Calculations on MoCl₅* + B* → MoCl₄* + BCl* over Mo(110) at an B precoverage of 23.2 per nm² (slab cell with a surface area of 1.12 nm²) with harmonic transition-state theory on r2SCAN+rVV10//rev-vdW-DF2 (remark: the same calculation in rev-vdW-DF2 missed its lab check on clean surfaces' barriers; an adsorbed state may be short-lived; the barrier may be too low, as DFT didn't follow the whole path; DFT didn't follow the whole path) yield a log10 of the backward rate constant in s⁻¹ (300 °C, per site at unit coverages) of -14.2.

Calculations on wurtzite AlN alloyed with Zn and Hf at 8.33% and 8.33% of the cation sites, respectively ((0001) epitaxial film, 0% biaxial strain, alloy modeled by one Al₄₀Zn₄Hf₄N₄₈ SQS) with r2SCAN+rVV10 yield a mean Bader charge of Al of 2.50 e, a mean Bader charge of Zn of 1.09 e, a mean Bader charge of Hf of 2.33 e and a mean Bader charge of N of -2.37 e.

With HSE06 on r2SCAN geometries, we obtain for an O atom (bonded to 3 In and 1 Ga; 3.90 Å from the defect) at interstitial H (charge -1; as a hydroxyl; nearest metals Ga at 2.4 Å, In at 2.5 Å, In at 2.8 Å, In at 3.2 Å and Zn at 3.3 Å) in amorphous InGaZnO4 (cooled at 3 K/ps) (remark: such values missed their lab check; a learned potential made the glass; it may ionize in a larger cell; metals trap two of the electrons, and in HSE06 such forms are almost never as stable as charge +1; includes a lasting rearrangement of the glass) a quadrupole coupling C_Q of ¹⁷O of 2.94 MHz.

Calculations on the reaction SiH2* → Si* + H2(g) (elimination from an adsorbed fragment; the group's H leaves with one of its own H atoms) bridging the two atoms of one dimer (Si and Si) on otherwise H-saturated Si(001)(2×1) (in-plane supercell area 2.36 nm²) with transition-state theory on HSE06-D3(BJ)//r2SCAN+rVV10 (remark: not checked against measurements; a higher saddle may lie on the way) yield a log10 of the rate constant of crossing the barrier in s⁻¹ (400 °C) of 0.2, a log10 of the rate constant of crossing the barrier in s⁻¹ (600 °C) of 3.4, a log10 of the rate constant of crossing the barrier in s⁻¹ (800 °C) of 5.4 and a log10 of the rate constant of crossing the barrier in s⁻¹ (1000 °C) of 6.8.

With r2SCAN+rVV10, we obtain for the tetragonal polymorph of Hf₀.₅Zr₀.₅O₂ (P42/nmc) with 3.12% of its cation sites taken by Lu and 3.12% by Ta (relaxed lattice parameters and positions (zero stress), one Hf₁₅Zr₁₅LuTaO₆₄ SQS, no configurational averaging) (remark: not checked against measurements) a Hill bulk modulus of 197 GPa and a Hill shear modulus of 65 GPa.

Calculations on the reaction [C2H2N3]* + MoCl5 → Cl* + [C2H2N3]MoCl4 at a full inhibitor layer of 1,2,4-triazole (bound by triazole + NH2* → C2H2N3* + NH3; 3.4 per nm²), less one molecule per cell, on amorphous Si₃N₄ surface with 4.3 NH₂ nm⁻² and 4.3 NH nm⁻² (at a gas pressure of 10 Pa, in a 1.16 nm² simulation cell) with transition-state theory on rev-vdW-DF2//r2SCAN+rVV10 (remark: not checked against measurements; its edge-sharing tetrahedra may be unusually reactive; one patch of a glass that a learned potential made; the slab has a lower form; with estimated vibrations) yield a log10 of the net rate per site in s⁻¹, ignoring competing reactions (250 °C) of -6.0, a log10 of the net rate per site in s⁻¹, ignoring competing reactions (400 °C) of -4.7 and a log10 of the net rate per site in s⁻¹, ignoring competing reactions (550 °C) of -4.0.

With r2SCAN+rVV10//rev-vdW-DF2, we obtain for the reaction Al(iPr-amd)Cl2* → AlCl2* + iPr-amd* on Al/Co-terminated CoAl(110) (iPr-amd: N,N'-diisopropylacetamidinate) (remark: the same calculation in rev-vdW-DF2 missed its lab check; the program warned about an electronic state; the slab's lower magnetic state isn't used) an activation barrier from the adsorbed reactant of 0.19 eV.

Calculations on gaseous TiMeCl (name: chloro(methyl)titanium) with B2GP-PLYP-D3(BJ)//ωB97X-D3(BJ) (remark: not checked against measurements; a ground state's spin is unsure; spin-contaminated) yield an adiabatic electron affinity of 0.75 eV and an anion vertical detachment energy of 0.78 eV.

Calculations on the isolated neutral Ti–Ta diatomic system (lowest electronic state found, classical scattering, repulsive part of the potential, vs. center-of-mass energy) with scalar-relativistic LDA (remark: not checked against measurements) yield a momentum-transfer cross section (at 100 eV) of 3.89 Å², a momentum-transfer cross section (at 300 eV) of 2.55 Å², a momentum-transfer cross section (at 1000 eV) of 1.46 Å² and a momentum-transfer cross section (at 3000 eV) of 0.784 Å².

Calculations on the ligand transfer O* + SO2Cl2 → O-SO2Cl* + Cl*, which hands Cl to a top Al atom (originally bonded to 3 O) on bare amorphous Al2O3 (1.11 nm² cell) with r2SCAN+rVV10 (remark: one patch of a glass that a learned potential made) yield a Cl-Al distance at the transition state (a bond that the reaction forms) of 2.56 Å, a S-O distance at the transition state (a bond that the reaction forms) of 2.37 Å, a S-Cl distance at the transition state (a bond that the reaction breaks) of 2.16 Å and a lower bound on the transition state's imaginary frequency of 102 cm-1.

Calculations on one CO molecule in hydrogenated a-SiC containing 42 atom % H (Si₄₀C₄₄H₆₀ supercell) (at the bottleneck in one periodic cell, closest contact 1.87 Å between C of the gas and H of the glass, opening centred 1.23 Å from the nearest atom of the undisturbed structure) with PBE0-D3(BJ) on r2SCAN+rVV10 geometries (remark: not checked against measurements; the glass is a bond-switching model; for the intact gas, which may also react with the glass) yield a barrier to permeation (highest point of the easiest path through the glass, relative to the free gas) of 0.80 eV and a barrier to diffusion (highest point of the easiest path through the glass, relative to the lowest site) of 1.04 eV.

Calculations on w-Al₀.₆₇Sc₀.₃₃N with 6.25% Ti and 2.08% compensating vacancies on the cation sublattice (relaxed lattice parameters and positions (zero stress), one Al₂₈Sc₁₆Ti₃N₄₈ SQS, no configurational averaging) with HSE06 hybrid DFT (remark: the same calculation in r2SCAN+rVV10 missed its lab check) yield an electromechanical coupling kt² of 26.8 %.

With DD-r2SCAN, we obtain for a Ru-for-Ga substitution (RuGa) in 3C-GaP (spin state with total moment 0 μB for defect charge +1 and 1 μB for defect charge 0) (remark: such values missed their lab check) an emission width at 0 K (electron capture at charge +1) of 0.16 eV and an emission width at 0 K (hole capture at charge 0) of 0.15 eV.

Calculations on the product complex of the gas-phase ligand exchange Cu(iPr-amd) + AlCl3 → CuCl + Al(iPr-amd)Cl2 (singlet; iPr-amd: N,N'-diisopropylacetamidinate) with ωB97M-V//ωB97X-D3(BJ) (remark: not checked against measurements) yield an enthalpy at 298 K relative to the separated reactants of -301.8 kJ/mol.

With r2SCAN meta-GGA, we obtain for an O atom (neighbours Zn at 1.89 Å (which has 4 O), Zn at 1.93 Å (4 O), In at 2.09 Å (5 O); 3.3 Å from the defect) at an O vacancy (charge +1; the missing O was bonded to 3 In; nearest metals In at 2.0 Å, In at 2.0 Å, In at 2.2 Å, Zn at 3.2 Å and Zn at 3.2 Å) in amorphous ternary oxide containing indium and zinc in a mole ratio of 1 to 5 (remark: not checked against measurements; a learned potential made the glass; it may ionize in a larger cell; this form is never the stable one in HSE06) an isotropic ¹⁷O hyperfine coupling of -33.6 MHz, a principal ¹⁷O hyperfine value (smallest in size) of -22.6 MHz, a principal ¹⁷O hyperfine value (middle in size) of -22.9 MHz and a principal ¹⁷O hyperfine value (largest in size) of -55.3 MHz.

Calculations on Fe_Al at the (112) APB in NiAl (space group Pm-3m) (R = 1/2[11-1]) with RPBE on r2SCAN geometries (remark: not checked against measurements) yield a segregation energy (on the site nearest the fault plane, negative if bound) of -0.326 eV.

With r2SCAN+rVV10, we obtain for a Cl atom (bonded to B, and to Hf of the surface; one of 2 alike) of intact adsorbed BCl3 on bare monoclinic-phase HfO₂ (-111) substrate (adsorbed at a surface density of 0.76 × 10¹⁴ per cm²) a bond length Cl-B of 2.02 Å, a bond length Cl-Hf (to the surface) of 2.71 Å and a height above the adsorbate-free surface's top heavy atom of 1.2 Å.

With r2SCAN meta-GGA, we obtain for an O atom (bonded to 1 In, 1 Ga and 2 Zn at 1.93 to 2.11 Å) in amorphous In-Ga-Zn oxide (In:Ga:Zn = 5:1:3) (defect-free, quenched sample 3) (remark: such values missed their lab check; a learned potential made the glass) a quadrupole coupling C_Q of ¹⁷O of 3.23 MHz and a field-gradient asymmetry η of 0.10.

Calculations on a Zr atom (bonded to 7 O at 2.06 to 2.34 Å and 1 N at 2.64 Å; 2.5 Å into the amorphous ZrO2 from the electrode's outer plane) in a stack of amorphous ZrO₂ sandwiched between TiN(001) electrodes with 5.2 additional O atoms/nm² with r2SCAN ΔSCF (remark: atoms' shifts narrowly missed their lab check; one small model of the interface; the shift's zero is unsure by a few tenths of an eV) yield a core-level Zr 3d binding-energy shift (relative to the mean line 3 to 5.5 Å from the metal in the amorphous ZrO2) of -0.15 eV.

Calculations on a Mg-for-Ge substitution (MgGe) in zinc blende GeSi (ordered structure, neutral charge state, 2 unpaired electrons, defect concentration 1×10²⁰ cm⁻³) with r2SCAN + T-matrix and Boltzmann transport (remark: this method missed its lab check; leaves out scattering by the defect's spin or reorientation; the change in the bonds probably reaches beyond the atoms calculated; rough, as its electronic state depends on the k-points; the real, disordered material conducts heat much less well; sensitive to a small gap between the defect's levels) yield a mean phonon-defect scattering rate from the mass change alone (0.5 THz) of 0.0042 ns⁻¹, a mean phonon-defect scattering rate from the mass change alone (1 THz) of 0.068 ns⁻¹, a mean phonon-defect scattering rate from the mass change alone (1.5 THz) of 0.35 ns⁻¹, a mean phonon-defect scattering rate from the mass change alone (2 THz) of 1.2 ns⁻¹, a mean phonon-defect scattering rate from the mass change alone (3 THz) of 11 ns⁻¹ and a mean phonon-defect scattering rate from the mass change alone (4 THz) of 45 ns⁻¹.

With rev-vdW-DF2, we obtain for the reaction ZrCl3* → ZrCl2* + Cl* on Si-terminated ZrSi2(021) (axes c < a < b) (remark: this method puts whole depositions too far uphill) a reaction energy (each species adsorbed separately) of 0.00 eV.

Calculations on the reaction O-Si(nPr)Cl2* + H2O + H2O → O-Si(nPr)Cl(OH)* + HCl + H2O (co-reactant's ligand exchange; following O-H* + Si(nPr)Cl3 → O-Si(nPr)Cl2* + HCl; the grafted Si is bonded to one O of the surface) on α-cristobalite SiO2(101) with 4.9 single silanols per nm² (1.63 nm² cell) with ωB97M-V//r2SCAN+rVV10 (remark: not checked against measurements) yield a co-adsorption energy of both molecules before reaction (negative if bound) of -1.12 eV, a reaction energy (from the separated reactants to the separated products) of -0.22 eV, a reaction energy (from the separated reactants to the separated products, at the best site found) of -0.36 eV, a reaction energy (from the separated reactants to the adsorbed products, before desorption) of -0.98 eV and a desorption energy of both gaseous products of 0.75 eV.

With r2SCAN+rVV10, we obtain for HfO₂ + 6.25 at.% La + 6.25 at.% Ta (cation basis), orthorhombic Pbca, antipolar (relaxed lattice parameters and positions (zero stress), one Hf₂₈La₂Ta₂O₆₄ SQS, no configurational averaging) a volume per cation site of 33.49 Å³.

With PBEsol on rescaled r2SCAN geometries, we obtain for a substrate-free layer, 1.86 nm thick, parallel to the (111) plane of Cu (space group Fm-3m) (9 atomic planes, ordered array of 9 H adatoms per nm² on the upper surface) a density of states at the Fermi level (per atom of the conductor) of 0.302 states/(eV atom).

With PBEsol on r2SCAN+rVV10 geometries, we obtain for N_O at the 180° domain wall on (100) in polar orthorhombic Hf₀.₅Zr₀.₅O₂ (space group Pca2_1) (tetragonal mode preserved across the wall, polar layers in registry, layered cation order along c, q = -1, defect at (0.25, 0.75, 0.25) in the nonpolar parent cell, 3-fold coordinated O site, one defect per 51 Å² of wall, wall motion with O remaining in its cation tetrahedron) (remark: not checked against measurements; the fixed cell favours places midway through a step; depends on the cell's width; uncorrected for its images' field, which can attract the wall) a barrier for the wall to step through the defect (easier direction) of 0.227 eV, a barrier for the wall to step through the defect (harder direction) of 0.341 eV, a highest overall climb for the wall to pass the defect (easier direction) of 0.360 eV and a highest overall climb for the wall to pass the defect (harder direction) of 0.391 eV.

With DFT-LDA, we obtain for polar orthorhombic (Pca21) HfO₂ with Gd on 6.25% of the cation sites and compensating vacancies on 1.56% of the O sites ((111) film, +2% biaxial strain, Hf₃₀Gd₂O₆₃ SQS cell, single domain, axis 1 = long axis, axis 3 ∥ P (fluorite reference)) (remark: not checked against measurements) a piezoelectric constant d33,f of a clamped film (along its normal) of 0.40 pm/V.

With r2SCAN meta-GGA, we obtain for F_O in amorphous In-Zn oxide (In:Zn = 5:1) (on a threefold O site with Zn (1.86, 1.98 Å) and In (2.04 Å) neighbors in the defect-free host, Fermi energy at the conduction band edge, with respect to ½F₂ and ½O₂) (remark: a learned potential made the glass; not checked against measurements; one site in one model) a formation energy (charge +1) of -1.85 eV.

With HSE06 on r2SCAN geometries, we obtain for an O atom (neighbours In at 2.07 Å (which has 5 O), In at 2.09 Å (6 O), In at 2.14 Å (5 O); 3.36 Å from the defect) at an O vacancy (charge +1; the missing O was bonded to 1 In and 2 Ga; nearest metals Ga at 1.7 Å, In at 2.1 Å, Ga at 2.1 Å, Ga at 3.2 Å and In at 3.2 Å) in amorphous ternary oxide containing indium and gallium in a mole ratio of 3 to 1 (remark: a learned potential made the glass; this form is never the stable one in HSE06) a net s spin on the atom (in its PAW sphere) of 0.006 electrons and a net p spin on the atom (in its PAW sphere) of 0.055 electrons.

Calculations on randomly placed C atoms on N sites in TiN (space group Fm-3m) (5.8 per 100 lattice sites, or 12% of the N sites) with DFT (PBEsol) yield a density of 5.45 g/cm³ and a volume change from the perfect crystal with as many sites (uncertain by 0.5 points or more) of 0.7 %.

With r2SCAN+rVV10 with PBEsol's Born charges and ε∞, we obtain for a rutile TiO₂ supercell (8 formula units) with 1 Ge substituting for Ti (film orientation: (110), biaxial strain: +2%, SG: C2/m, axes: ideal rutile cell, a ≤ b, T: 0 K, single domain, constant strain) (remark: this method missed its lab check; functionals disagree on whether it's polar; for one orientation of the dopants; the soft mode is very sensitive to the pseudopotentials; undoped rutile TiO2 comes out much too soft) a mean static permittivity of 660, a static permittivity normal to the film of 130, a static permittivity along a of 339, a static permittivity along b of 339 and a static permittivity along c of 1310.

With PBE0-D3(BJ), we obtain for the gas-phase reaction GaMe2(NHiPr) → GaHMe2 + HN=CMe2 (remark: not checked against measurements) a reaction enthalpy at 298 K of 133.8 kJ/mol and a reaction entropy at 298 K and 1 bar of 173 J/(mol K).

With scalar-relativistic CCSD(T), we obtain for the isolated neutral Zn–Tl diatomic system (energies in the center-of-mass system, collision at zero impact parameter, lowest state found) (remark: not checked against measurements) a distance of closest approach (at 300 eV) of 0.916 Å.